DFT (r2SCAN) gives an O vacancy with extra SH, near the a-SiO₂/a-InGaZnO₄ interface (z = 1.3 Å into amorphous InGaZnO₄, with z = 0 at interface 1) (remark: one site in one model; the glass itself may hold the carrier; the passivant doesn't stay bonded at the defect; includes a wider rearrangement of the stack; an unsure charge correction; the same calculation in HSE06 missed its lab check) an ε(+5/+1) − E_VBM, a-InGaZnO₄ of 0.92 eV.
HISS gives N on O's site with added F near the interface of amorphous Al2O3 on amorphous InGaZnO4 (0.2 Å into the amorphous InGaZnO4 from interface 1) (remark: one site in one model; a metastable level in HSE06; the glass itself may hold the carrier; includes a wider rearrangement of the stack; its depth differs with its charge; the same calculation in HSE06 missed its lab check) an ε(+3/+2) − E_VBM, a-InGaZnO₄ of 3.20 eV.